Q: What does r²SCAN+U give for rhombohedral AlFeO₃ in R3c?
A: The formation enthalpy is -2.52 eV per atom.

Task: estimate the Boltzmann equation in r²SCAN result for hexagonal YCsS₂ in P6₃/mmc (temperature: 300).
Answer: orientation-averaged phonon thermal conductivity at 300 K from r²SCAN Boltzmann transport calculations 3.81 W/mK and wave-like tunneling fraction of the lattice thermal conductivity at 300 K from the Boltzmann transport equation with r2SCAN 2 %

Task: estimate the rev-vdW-DF2 result for orthorhombic HCN in Imm2.
Answer: formation enthalpy 0.32 eV per atom

Task: estimate the r²SCAN+rVV10, from the Fermi surface result for tetragonal RhMg₂ in I4/mmm.
Answer: mean intraband plasma frequency 5.59 eV

Q: What does r²SCAN+rVV10 give for monoclinic SnCrKS₄ in Pm?
A: The average electron effective mass is 0.67 m_e.

Task: estimate the r²SCAN result for cubic ZrUK₂O₆ in Fm3̄m.
Answer: ε_∞ 4.60, frequency of the lowest Γ-point optical mode 79 cm⁻¹, highest zone-centre vibrational frequency including the LO shift 838 cm⁻¹ and average frequency of the IR-active modes 220 cm⁻¹

Task: estimate the DD-r²SCANH with spin-orbit coupling result for rhombohedral W₂SnSr₄O₁₂ in R3̄.
Answer: theoretical E_g 5.71 eV

Q: What does r²SCAN give for hexagonal CoSrP in P6₃/mmc (treated as non-magnetic)?
A: The ρ is 5.03 g cm⁻³, the cohesive energy per atom is 3.96 eV per atom and the total density of states (TDOS) at E_F is 1.061 per eV per atom.